[LDA on r²SCAN+rVV10 geometries] a free-standing (110) film of 8 cation layers cut from monoclinic (P21/c) HfO2, at +1.5% biaxial strain, bare (remark: not checked against measurements): surface formation energy (mean of both faces, relative to the equally strained crystal) = 1.67 J/m^2, total energy referenced to the zero-strain bulk monoclinic phase (space group P21/c) = 541.9 meV per cation, E_rel of the parent bulk at equal strain (ref. unstrained bulk m-phase, P21/c) = 34.0 meV per cation, size of the vacuum-level shift from one face to the other = 0.00 eV
[r²SCAN+rVV10] polar o-phase (Pca21) Hf0.5Zr0.5O2 (100) film with 7 layers of metal ions and vacuum on both sides, polar axis along c, alternating Hf and Zr planes, clean surfaces (remark: not checked against measurements): surface formation energy (mean of both faces) = 1.88 J/m^2, energy with respect to the bulk monoclinic (P21/c) phase = 465.6 meV per cation, bulk energy difference ΔE, parent phase minus monoclinic (P21/c) phase = 38.7 meV per cation, vacuum-level shift on going from the negatively to the positively polarised face = -0.24 eV
[PBEsol on r²SCAN+rVV10 geometries] a free-standing (101) film of 5 cation layers cut from tetragonal (P42/nmc) ZrO2, indexed on a 3.6 × 3.6 × 5.2 Å cell, with 1 × (O replaced by 2 Cl) on each face per 45 Å² cell (remark: not checked against measurements): surface formation energy (mean of both faces, relative to the crystal and free HCl and H2O at 0 K) = 0.48 J/m^2, energy above the monoclinic bulk (space group P21/c), with HCl and H2O referenced to the free molecules at 0 K = 216.1 meV per cation, bulk energy difference ΔE, parent phase minus monoclinic (P21/c) phase = 78.7 meV per cation, surface reaction energy for HCl on the bare film, per O swapped for 2 Cl with H2O eliminated (negative if downhill) = -2.006 eV, size of the vacuum-level shift from one face to the other = 0.00 eV